First-principles data

[r²SCAN] Zr2NbSi2 (Cmmm, orthorhombic): bulk elastic modulus = 157 GPa